TaS₅ (No. 11); r²SCAN+rVV10; K_0 34 GPa
YCoAg (Cmcm); r2SCAN; K_0 73 GPa
Hf₃Fe₈Zn (No. 160); r2SCAN; K_0 142 GPa
FeBi2 (I4/mcm); r2SCAN; K_0 67 GPa